Calculated properties

We ran r2SCAN+rVV10 on Sr2B2O5(101) (P21/c) deposited on Ta3N5(001) (Cmcm) and found that its work of separation (WoS) is 1.76 J/m^2, its closest atomic contact across the interface is 2.11 Å and its interfacial dipole shift is -3.22 eV.